| crystal | space group | functional | result |
|---|---|---|---|
| VHfS3Se | #156 | MS2 | net magnetization 0.17 Bohr magnetons per atom |
| Y3AlO | Pm-3m | PBEsol | average volume per atom 20.4 Å3/atom |